Σ43 (761)[-111] symmetric tilt grain boundary in bcc Nb by RPBE (remark: the same calculation in r2SCAN missed its lab check) => grain boundary energy 0.722 J/m²
neutral Be atom interacting with a neutral Ge atom in vacuum, lowest potential curve found, separated-atom asymptote set to zero by scalar-relativistic r2SCAN (remark: not checked against measurements) => interaction energy (0.35 Å apart) 736.4 eV, interaction energy (0.4 Å apart) 536.6 eV, interaction energy (0.45 Å apart) 398.1 eV, interaction energy (0.5 Å apart) 296.9 eV, interaction energy (0.6 Å apart) 167.8 eV, interaction energy (0.7 Å apart) 99.06 eV
Si$_{0.5}$Ge$_{0.5}$(100)-(2×1), with one F on each dimer atom, etch step (*Si)2(*SiF)GeF + HF(g) → (*Si)2GeF2 + *SiHF (HF breaking the Ge-Si dimer bond), bonded neighbors of one Ge in the initial state: F (1.74 Å), Si (2.40 Å), Si (2.41 Å), Si (2.46 Å), lateral cell area 1.22 nm² by HSE06-D3(BJ)//r2SCAN+rVV10 (remark: r2SCAN+rVV10 missed its lab check on barriers; one random arrangement of the alloy) => activation barrier (from the adsorbed state) 1.59 eV, transition-state energy (relative to the separated reactants) 1.26 eV, reverse barrier 1.86 eV
amorphous In-Ga oxide (In:Ga = 1:2), In atom (neighbours O at 2.14, 2.14, 2.18, 2.34, 2.59 and 2.60 Å; H at 1.90 Å; nearest metal In at 3.09 Å; 1.9 Å from the defect) at an O vacancy holding one H (charge +1; as H on metal; the missing O was bonded to 4 In; nearest metals In at 2.1 Å, In at 2.2 Å, In at 2.3 Å, Ga at 3.3 Å and In at 3.6 Å) by r²SCAN (remark: such values missed their lab check, which had only other elements; a learned potential made the glass) => quadrupole coupling C_Q of ¹¹⁵In 232 MHz, field-gradient asymmetry η 0.74
Ge-doped polar orthorhombic Hf$_{0.5}$Zr$_{0.5}$O$_2$ (Pca2₁) with Ge on 6.25% of cation sites, (001) film, -3% biaxial strain, Hf$_{15}$Zr$_{15}$Ge$_2$O$_{64}$ SQS cell, homogeneous polarization switching via the tetragonal phase by LDA (remark: not checked against measurements) => switching barrier 63.8 meV per formula unit, energy of the reversed state relative to the start, with the dopants left in place 9.5 meV per formula unit, spontaneous polarization (half the charge switched along c) 59.8 μC/cm²
elementary step RuH(PF$_2$)(PF$_3$)* + * → RuH(PF$_3$)* + PF$_2$* on Ru(0001) by harmonic transition-state theory on rev-vdW-DF2 (remark: this method missed its lab check on barriers; a bond is so stretched that an adsorbate may be little more than its pieces; a ligand is bound by another atom than usual; the barrier may be too low, as DFT didn't follow the whole path; an earlier saddle may be higher) => log10 of the backward rate constant in s⁻¹ (300 °C, per site at unit coverages) 5.9
In-Zn-O in the amorphous phase (In:Zn at. ratio 5:1), O atom (bonded to 4 In; 2.79 Å from the defect) at interstitial H (charge +1; as a hydroxyl; nearest metals In at 2.6 Å, In at 2.7 Å, In at 2.7 Å, In at 2.8 Å and In at 3.0 Å) by LAK on r2SCAN geometries (remark: such values missed their lab check; a learned potential made the glass) => quadrupole coupling C_Q of ¹⁷O -1.14 MHz
elementary step WO(C$_2$H$_5$)Cl$_3$* + * → WOCl$_3$* + C$_2$H$_5$* on W(110) by r2SCAN+rVV10//rev-vdW-DF2 (remark: the same calculation in rev-vdW-DF2 missed its lab check; a lower path, on which other bonds change too, may exist; only an estimate, as no saddle converged) => activation barrier from the adsorbed reactant 1.18 eV